First-principles data

Formula, Space group, Theory, Mean Te-site bond distance (CN = 5) [Å]
Si5Te6, "C2/m, no. 12", r²SCAN, 2.849